Task: estimate the MACE-MPA-0 (machine-learned potential) result for HfPb<sub>2</sub>O<sub>4</sub> (P4<sub>2</sub>/mbc, No. 135).
Answer: bulk modulus B<sub>0</sub> 51 GPa

Task: estimate the DFT-LDA result for CdPd<sub>2</sub>Pt (P4/mmm, No. 123).
Answer: bulk modulus B<sub>0</sub> 206 GPa

Task: estimate the rigid-ion Morse (force field) result for Sc2TiO5 (Cmcm).
Answer: bulk modulus B<sub>0</sub> 177 GPa

Q: What does PET-OMat-S (machine-learned potential) give for ordered Ga<sub>0.25</sub>In<sub>0.75</sub>As<sub>0.75</sub>Sb<sub>0.25</sub> (Cm, No. 8)?
A: The bulk modulus B<sub>0</sub> is 47 GPa.

Q: What does BEEF-vdW give for SnMgS<sub>2</sub> (P3m1, No. 156)?
A: The bulk modulus B<sub>0</sub> is 42 GPa.

Q: What does PET-OMAD-S (machine-learned potential) give for rocksalt barium oxide?
A: The bulk modulus B<sub>0</sub> is 73 GPa.
Measurements on it find a bulk modulus of 69 GPa (NaCl type, mean cation polyhedral modulus, equals crystal's by symmetry).

Q: What does rVV10 give for GaCrS<sub>3</sub> (Cmc2<sub>1</sub>, No. 36)?
A: The bulk modulus B<sub>0</sub> is 48 GPa.

Q: What does PET-OMat-S (machine-learned potential) give for Ta3NbW2Cu2 (Pmm2)?
A: The bulk modulus B<sub>0</sub> is 197 GPa.

Q: What does PET-MAD-S 1.6 (machine-learned potential) give for potassium hexaiodotellurate (K<sub>2</sub>TeI<sub>6</sub>) (Fm-3m, No. 225)?
A: The bulk modulus B<sub>0</sub> is 11 GPa.

Q: What does rVV10 give for Pt<sub>3</sub>SSe<sub>3</sub>Te<sub>2</sub> (P3m1, No. 156)?
A: The bulk modulus B<sub>0</sub> is 50 GPa.

Q: What does GGA-PBEsol give for Rb2TeS2F4 (C2/m)?
A: The bulk modulus B<sub>0</sub> is 10 GPa.

Q: What does r2SCAN meta-GGA give for L12 SnPd<sub>3</sub>?
A: The bulk modulus B<sub>0</sub> is 168 GPa.